Computed values

| Crystal | Symmetry | System | Theory | Remark | Result |
|---|---|---|---|---|---|
| HfO2 | Pca21 | Ti on Hf's site, charge -2, spin 1, about C1 symmetry, nucleus: Hf with 7 O at 2.06 to 2.28 Å, 3.51 Å from the atom with the most spin | PBEsol on HSE06 geometries | the electron may be partly the host's own | spin-up minus spin-down electron count in the atom's Voronoi cell 0.007 electrons |
| 4H-SiC | P63mc | P on Si's site next to Sc on Si's site, 4H polytype, charge +1, spin 1/2, on the quasi-cubic site of Si and the quasi-cubic site of Si, about C1 symmetry, nucleus: Si with 4 C at 1.87 to 1.88 Å, 1.87 Å from the atom with the most spin | HSE06 | - | spin-up minus spin-down electron count in the atom's Voronoi cell 0.001 electrons; net s-electron spin within the atom's projector augmented-wave sphere -0.003 electrons; p-projected spin magnetization within the atom's PAW sphere -0.006 electrons; d-orbital spin population in the atom's PAW sphere 0.008 electrons |